Calculated properties

Crystal  Case  Method  Remark  ΔEB(Hf 4f) relative to the same atom in the defect-free system [eV]  Initial-state contribution to the Hf 4f core-level shift relative to the same atom without the defect [eV]  Screening part of the defect-induced Hf 4f core-level shift (same atom, with vs. without the defect) [eV]
HfO2 on SiO2 (both amorphous)  Hf atom (bonded to 6 O at 2.01 to 2.81 Å; 2.0 Å from the defect's centre; 4.8 Å into the amorphous HfO2 from the other interface) at an O vacancy (charge 0; 5.5 Å into the amorphous HfO2 from the interface) in a stack  PBEsol ΔSCF on HSE06 geometries  atoms' shifts narrowly missed their lab check; one small model of the interface; the frozen core made Hf's shifts 21% too large in test molecules  -0.61  -0.12  -0.49